Computed values

| crystal | space group | system | theory | remark | substitution energy E_sub [eV] |
|---|---|---|---|---|---|
| NbRh | P4/mmm | Mn incorporated on the Rh sublattice, substituted fraction x = 1/16 | PET-OMat-S (machine-learned potential) | - | 1.32 |
| Mg3HgTe4 | P-43m | In incorporated on the Hg sublattice, substituted fraction x = 1/4 | PBEsol | - | 0.37 |
| TaCl4 | C2/m | Nb substituting for Ta, 1 in 12 | HSE06+D3(BJ) | - | 0.10 |
| NbO | Pm-3m | Si incorporated on the Nb sublattice, substituted fraction x = 1/12 | r2SCAN | doubtful | 2.81 |
| NbVSb4 | Cm | Hf incorporated on the Nb sublattice, substituted fraction x = 1/6 | PBEsol | - | -0.25 |
| Ta3WIr4 | Pmmm | Pt incorporated on the Ir sublattice (next to 4 Ir, 6 Ta and 2 W), substituted fraction x = 1/16 | r2SCAN | - | -0.16 |
| chalcopyrite MgSiP2 | I-42d | Hf substituting for Mg, 1 in 10 | HSE06 | doubtful: it includes the strain energy of another functional's geometry | 1.85 |
| Ti3Mn8Al | P3m1 | Zr incorporated on the Ti sublattice (next to 3 Al, 12 Mn and 1 Ti), substituted fraction x = 1/9 | LDA | doubtful: it includes the strain energy of another functional's geometry | 0.39 |
| MgPbBr4 | P2/m | Sb incorporated on the Pb sublattice, substituted fraction x = 1/4 | r2SCAN+D3(BJ) | - | 2.57 |
| GaAlS2Se | Cm | Pb incorporated on the Al sublattice, substituted fraction x = 1/6 | HSE06 | - | 2.97 |
| SrNi2Zn3 | P6/mmm | Pt incorporated on the Ni sublattice, substituted fraction x = 1/12 | HSE06 | - | -1.45 |
| Bi2O2Te | I4/mmm | Pb incorporated on the Bi sublattice, substituted fraction x = 1/10 | vdW-DF2 | doubtful: it includes the strain energy of another functional's geometry | -0.60 |
| BaCo2S3 | Cmcm | Cl substituting for S (4-fold site), 1 in 12 | PET-OMat-S (machine-learned potential) | doubtful: it relaxed to a cell whose proportions differ from the given one's by over 8% | 0.65 |
| Ca2ZnN2 | I4/mmm | Ga incorporated on the Zn sublattice, substituted fraction x = 1/5 | PBEsol | - | 0.18 |
| Pt2AgCuAl4 | Pmm2 | Ge incorporated on the Al sublattice (site 4 of 4), substituted fraction x = 1/16 | PBEsol | - | 1.05 |
| gamma2-Mn5Al8 | R3m | Si incorporated on the Mn sublattice (next to 6 Al and 6 Mn), substituted fraction x = 1/10 | r2SCAN | - | 0.02 |
| Sr2Ta2O7 | Cmcm | Y incorporated on the Sr sublattice (12-fold site), substituted fraction x = 1/8 | PBEsol | - | 0.63 |
| NbW2Ge2Si4 | Fmm2 | Mn substituting for Nb, 1 in 4 | SevenNet-0 (machine-learned potential) | - | 1.10 |
| CuHg2InS4 | Pmn21 | Ge incorporated on the In sublattice, substituted fraction x = 1/4 | LDA | - | 1.45 |
| La2Y2O | P4/mmm | Lu incorporated on the Y sublattice (14-fold site), substituted fraction x = 1/12 | PBEsol | - | 0.06 |
| ZrPt2Ag | I4/mmm | Ir incorporated on the Pt sublattice, substituted fraction x = 1/16 | r2SCAN+SOC | doubtful: it includes the strain energy of another functional's geometry | 0.64 |
| beta-Ga2Se3 | Cc | Bi substituting for Se (site 2 of 3), 1 in 30 | PBEsol | - | 1.80 |
| Ni6HfGe4 | P-6m2 | Au incorporated on the Ni sublattice (11-fold site), substituted fraction x = 1/18 | HSE06 | - | 1.18 |
| Cd2Ge2P3As | C2 | Si incorporated on the As sublattice, substituted fraction x = 1/4 | PBEsol+D3(BJ) | doubtful: it includes the strain energy of another functional's geometry | 1.24 |